{"formula": "Al1 N1", "sg": "F-43m", "case": "(110) cleavage, interlayer spacing 1.54 Å at the cut, mixed Al/N termination on both faces", "xc": "DFT-r2SCAN", "remark": "not checked against measurements", "relaxed work of separation W_sep in the 1×1 surface cell (both surfaces combined) [J/m²]": 5.08, "unrelaxed work of separation (both surfaces combined) [J/m²]": 6.28, "critical cleavage stress σ_c for rigid separation [GPa]": 45.8, "separation δ at maximum traction [Å]": 0.52, "unrelaxed cleavage energy per broken bond [eV]": 2.64}
{"formula": "Al3 Ir1", "sg": "P63/mmc", "case": "(10-10) cleavage, Na3As prototype, layer-splitting cleavage, Al termination on both fracture surfaces", "xc": "r2SCAN+rVV10 on r2SCAN geometries", "remark": "not checked against measurements", "relaxed work of separation W_sep in the 1×1 surface cell (both surfaces combined) [J/m²]": 2.97}
{"formula": "Ga1 In1 O4 Zn1", "sg": "R3m", "case": "(0001) cleavage, R3m with ordered cations, split across a 1.96 Å interplanar gap, one surface ending in O, the other in Ga and O", "xc": "PBEsol on rescaled r2SCAN geometries", "remark": "not checked against measurements; a lower structure may be missing; may depend on the slab's thickness", "relaxed work of separation W_sep in the 1×1 surface cell (both surfaces combined) [J/m²]": 2.96}
{"formula": "Ir", "sg": "Fm-3m", "case": "(110) cleavage, fracture between adjacent planes of atoms initially 1.36 Å apart", "xc": "r2SCAN+rVV10 on r2SCAN geometries", "remark": "not checked against measurements; r2SCAN probably overstates the clean faces' magnetism", "relaxed work of separation W_sep in the 1×1 surface cell (both surfaces combined) [J/m²]": 7.24, "unrelaxed work of separation (both surfaces combined) [J/m²]": 7.69, "maximum traction under rigid separation (estimated at the r2SCAN peak-traction opening) [GPa]": 43.4}
{"formula": "S2 Zr1", "sg": "P-3m1", "case": "(10-10) cleavage, 1T, 3.68 × 11.71 Å in-plane cell, stepped cut", "xc": "optB88-vdW on rescaled r2SCAN+rVV10 geometries", "remark": "not checked against measurements", "relaxed work of separation (both faces together, for the lowest structure found in r2SCAN+rVV10) [J/m²]": 1.332}
{"formula": "Cu", "sg": "Fm-3m", "case": "cleavage through a sheet of La on Cu sites in the (100) plane, 3.92 La per nm² or 1 per 4 primitive cells of the plane, neutral cell, cut between atomic planes 1.79 Å apart", "xc": "r2SCAN+rVV10 on r2SCAN geometries", "remark": "not checked against measurements", "relaxed work of separation W_sep (both surfaces combined) [J/m²]": 1.807}
{"formula": "Mo", "sg": "Im-3m", "case": "(100) cleavage through a layer of substitutional As on Mo sites, 1 As per 4 primitive in-plane unit cells (planar density 2.52 × 10¹⁴ cm⁻²), electrically neutral cell, fracture plane between layers initially 1.58 Å apart", "xc": "DFT-r2SCAN", "remark": "not checked against measurements; r2SCAN probably overstates the clean faces' magnetism", "relaxed work of separation W_sep (both surfaces combined) [J/m²]": 5.78}
{"formula": "Al3 Ni1", "sg": "Pnma", "case": "(001) cleavage, cementite-type structure, axes c < a < b, cut between atomic planes 1.10 Å apart, with Al outermost on both sides", "xc": "RPBE on rescaled r2SCAN geometries", "remark": "not checked against measurements", "relaxed work of separation W_sep in the 1×1 surface cell (both surfaces combined) [J/m²]": 2.43, "unrelaxed work of separation (both surfaces combined) [J/m²]": 2.64, "maximum traction under rigid separation (estimated at the r2SCAN peak-traction opening) [GPa]": 17.9}
{"formula": "S2 Sn1", "sg": "P-3m1", "case": "(10-10) cleavage, 1T polytype, cleaved between atomic planes 1.06 Å apart, S-terminated on both sides", "xc": "r2SCAN+rVV10", "remark": "not checked against measurements", "relaxed work of separation W_sep in the 1×1 surface cell (both surfaces combined) [J/m²]": 1.141, "unrelaxed work of separation (both surfaces combined) [J/m²]": 1.768, "critical cleavage stress σ_c for rigid separation [GPa]": 12.4, "separation δ at maximum traction [Å]": 0.51, "unrelaxed cleavage energy per broken bond [eV]": 1.20}
{"formula": "Si", "sg": "Fd-3m", "case": "(110) cleavage, fracture between adjacent planes of atoms initially 1.92 Å apart", "xc": "PBEsol on rescaled r2SCAN geometries", "remark": "not checked against measurements; the clean faces are a reconstruction, which may need heat to form", "relaxed work of separation W_sep in the 1×1 surface cell (both surfaces combined) [J/m²]": 3.22}
{"formula": "Ga1 P1", "sg": "F-43m", "case": "(111) cleavage, cleaved between atomic layers 2.36 Å apart, one surface Ga-terminated and the other P-terminated", "xc": "PBEsol on rescaled r2SCAN geometries", "remark": "not checked against measurements; may depend on the slab's thickness", "relaxed work of separation W_sep in the 1×1 surface cell (both surfaces combined) [J/m²]": 3.19, "unrelaxed work of separation (both surfaces combined) [J/m²]": 3.24}
{"formula": "Bi2 O2 Se1", "sg": "I4/mmm", "case": "(101) cleavage, anti-ThCr2Si2-type structure, cut between atomic planes 1.10 Å apart, with Bi outermost on both sides", "xc": "PBEsol on rescaled r2SCAN geometries", "remark": "not checked against measurements", "relaxed work of separation W_sep in the 1×1 surface cell (both surfaces combined) [J/m²]": 1.063, "unrelaxed work of separation (both surfaces combined) [J/m²]": 1.69, "maximum traction under rigid separation (estimated at the r2SCAN peak-traction opening) [GPa]": 10.8}